DFT results

Compound  Symmetry  System  Theory  Remark  Result
wolfram (W)  #229  interstitial N, most favorable site, N 6-fold coordinated to W, μ_N referenced to NH3 consumed and H2 formed  RPBE on rescaled r2SCAN geometries  the same calculation in r2SCAN missed its lab check on heats of solution  heat of solution without zero-point correction 2.61 eV; energy of solution corrected for zero-point vibrations using r2SCAN frequencies 2.21 eV
monoclinic zirconium(IV) oxide  #14  Zr-site vacancy, charge -1, spin 1/2, about C1 symmetry, nucleus: Zr with 7 O at 2.06 to 2.28 Å, 5.8 Å from the atom with the most spin  PBEsol on HSE06 geometries  the state is in doubt  ⁹¹Zr quadrupole coupling constant CQ -25.8 MHz; atomic spin population (Voronoi partitioning) 0.001 electrons